When In$_2$Al$_3$As$_5$(010) (space group Cm) (8.3 Å film) is calculated with r2SCAN, the electron affinity is 3.9 eV.
We ran PBEsol on the (110) surface of Sc4OsCl4 (space group C2/c) (15.9 Å film) and found that its electron affinity is 2.8 eV.
When the (11-20) surface of RbScGeCl6 (space group P312) (10.0 Å film) is calculated with r2SCAN, the electron affinity is 3.5 eV.
When CaAl$_2$Te$_4$(100) (space group I422) (12.0 Å film) is calculated with sX-LDA, the electron affinity is 4.1 eV.